DFT results

Compound, Symmetry, System, Method, Remark, Result, measured
tetragonal Nd2PdO4, "I4/mmm, no. 139", -, SevenNet-0 (machine-learned potential), -, elastic stiffness c44 18.09 GPa; Poisson's ratio (Voigt–Reuss–Hill average) 0.360; longitudinal sound speed in the polycrystalline material 4.996 km s⁻¹; vt (polycrystal) 2.335 km s⁻¹; Debye temperature from elastic constants 320.7 K, -
tetragonal LuIn2Ga, "P4/mmm, no. 123", -, GGA-PBEsol, -, frequency of the lowest Γ-point optical mode (negative values denote imaginary frequencies) 88.32 cm⁻¹, -
Au2Ge, P63/mmc, -, GGA-PBEsol, -, volume 17.8 Å3/atom, -
Sr2AlNbO6, P4/mmm, -2% biaxial strain in the (100) plane, r²SCAN, -, computed direct band gap 1.339 eV, -
WAsBr, P-6m2, -, rev-vdW-DF2, -, density of states N(E) averaged over approximately EF ± 0.2 eV 0.739 states/eV per atom, -
orthorhombic CoFe, "Cmmm, no. 65", +1.5% uniaxial deformation along [001], rSCAN, -, density of states N(E) averaged over approximately EF ± 0.2 eV 0.514 states/eV per atom; ⟨vF⟩ 5.544 10⁵ m/s; spin polarisation near the Fermi level -48.55 %; max. atomic spin moment ms 2.781 μ_B, unstrained CoFe (Pm-3m): ordered moment 2.9 μB (for Fe)
monoclinic ordered Ta0.5Nb0.5O2, "P21/c, no. 14", +1.5% uniaxial deformation along [100], GGA-PBE, -, density of states N(E) averaged over approximately EF ± 0.4 eV 0.428 states/eV per atom, -
orthorhombic CoPdNiSi6, "Imm2, no. 44", -, WC, doubtful: it includes the strain energy of another functional's geometry, E_form -0.44 eV/atom, -